| formula | space group | case | functional | remark | result |
|---|---|---|---|---|---|
| a-Ga-Zn-O (cation ratio Ga:Zn = 1:2) | - | O atom (neighbours Zn at 1.86 Å (which has 4 O), Zn at 1.88 Å (4 O), Zn at 1.91 Å (4 O)), pristine, quenched model 6, 1 eV broadening, energies calibrated against the measured ZnO peak | LAK with a full core hole on r2SCAN geometries | not checked against measurements; a learned potential made the glass | height of the only peak in the O K-edge absorption cross-section 0.96 Mb |
| Al(CH3)3 adsorbed on the CH3CH(CH3)O-precovered Al-terminated Al3Ti(110) surface (3.6 CH3CH(CH3)O/nm²) | - | surface cell area 1.4 nm² | rev-vdW-DF2 | this method missed its lab check on clean surfaces; an adsorbed state may be short-lived | adsorption energy E_ads (negative = bound) -0.39 eV |
| SiH2CH3* on Co/Si-terminated CoSi(100) bearing 3.2 pre-adsorbed N,N′-dimethylacetamidinate (Me-amd) ligands per nm² | - | 1.56 nm² cell, Me-amd: N,N'-dimethylacetamidinate | optB88-vdW//rev-vdW-DF2 | the same calculation in rev-vdW-DF2 missed its lab check on clean surfaces; the layer has a lower arrangement that the search missed; the clean surface's cell may differ in width | adsorption energy relative to that on the clean surface (positive = destabilized) 0.73 eV |
| reaction SiH2I2* → SiH2I* + I* on Si-terminated Mo3Si(110) precovered with 3.0 CO per nm² | - | surface cell area 1.35 nm² | optB88-vdW//rev-vdW-DF2 | not checked against measurements; it may split as it lands; an adsorbed state may be short-lived | energy change of the surface reaction, each species adsorbed on its own -0.49 eV |
| AlN in the NaCl (B1) structure containing 4.17% beryllium and 4.17% silicon on the metal sites | - | stress-free, Al44Be2Si2N48 SQS supercell, one configuration | HSE06 on r2SCAN+rVV10 geometries | this method missed its lab check | calculated band gap (counting any defect levels) 5.38 eV |
| tetragonal TiSrO3 | I4/mcm | F_O–Mg_Ti pair, charge 0, spin 1/2, on the O site with 4 Sr and 2 Ti at a mean 2.49 Å, about C1 symmetry, nucleus: O with 2 Ti at 1.92 to 2.07 Å and 2 Sr at 2.62 to 2.72 Å, 2.57 Å from the atom with the most spin | DD-PBE0 on HSE06 geometries | this charge is never the stable one; some of the distortion may be the host's own | a_iso(¹⁷O) -16.4 MHz; ¹⁷O anisotropic HFCC A_aniso (A∥ = A_iso + 2A_aniso) -26.0 MHz; ¹⁷O quadrupolar coupling constant CQ -2.85 MHz; Voronoi atomic spin population ρ 0.159 electrons |
| amorphous In-Ga-Zn oxide (In:Ga:Zn = 4:1:1) | - | O atom (bonded to 4 In; 2.99 Å from the defect) at interstitial H (charge -1; as H on metal; nearest metals In at 1.8 Å, In at 2.1 Å, Zn at 3.0 Å, In at 3.1 Å and In at 3.4 Å) | LAK on r2SCAN geometries | such values missed their lab check; a learned potential made the glass; usually not the lowest form at this charge | ¹⁷O NMR quadrupolar coupling parameter C_Q 2.38 MHz |
| monoclinic HfO2 | - | Mg_Hf–S_O pair, charge -1, spin 1/2, on the O site with 3 Hf at a mean 2.08 Å, about C1 symmetry, nucleus: O with 2 Hf at 2.05 Å, 1 Mg at 2.21 Å and 1 S at 2.31 Å, 2.31 Å from the atom with the most spin | r2SCAN on HSE06 geometries | this charge is never the stable one | ¹⁷O quadrupolar coupling constant CQ -4.68 MHz; Voronoi atomic spin population ρ 0.327 electrons |
| protonolysis channel of the gas-phase NbBr5 + CH3CH(CH3)OH reaction leading to Nb(CH3CH(CH3)O)Br4 + HBr | - | - | transition-state theory with Eckart tunneling on ωB97M-V//ωB97X-D3(BJ) | this method missed its lab check on rates; overstated, as the saddle lies below the reactants | decadic logarithm of the fraction of reactive collisions in the infinite-pressure limit at 100 °C -4.9; decadic logarithm of the fraction of reactive collisions in the infinite-pressure limit at 200 °C -5.2; decadic logarithm of the fraction of reactive collisions in the infinite-pressure limit at 300 °C -5.4; decadic logarithm of the fraction of reactive collisions in the infinite-pressure limit at 400 °C -5.5 |
| rock salt MgO | - | Re_Mg center, M_tot = 3 μ_B at q = +2, M_tot = 2 μ_B at q = +1 | DFT (r2SCAN) | this method missed its lab check | (+2/+1) double donor level above the valence band 2.92 eV; (+2/+1) double donor level below the conduction band 2.77 eV |
| GaInZnO4 | R3m | P_O center, ordered model, off-center P at the O site with 3 Ga and 1 Zn neighbors, q = +1, defect density 1e20 cm⁻³, without phonon-carrier scattering | r2SCAN + T-matrix and Boltzmann transport | this method missed its lab check on dopants that give free carriers; the defect's scattering is probably a little low; the real, disordered material conducts heat much less well | avg. phonon-defect relaxation rate 1/τ_def (f = 0.5 THz) 0.051 ns⁻¹; avg. phonon-defect relaxation rate 1/τ_def (f = 1 THz) 0.98 ns⁻¹ |
| Ti(CH3)Cl3(g) + 2 SiH4(g) → TiSi2(s) + 2 H2(g) + CH4(g) + 3 HCl(g) | - | - | RPBE//rev-vdW-DF2 | this method missed its lab check, putting depositions too far uphill | electronic energy of reaction 1.25 eV; free energy of reaction, ΔGr, at 200 °C and a partial pressure of 1 bar for each gas -0.22 eV; free energy of reaction, ΔGr, at 300 °C and a partial pressure of 1 bar for each gas -0.53 eV; free energy of reaction, ΔGr, at 400 °C and a partial pressure of 1 bar for each gas -0.84 eV |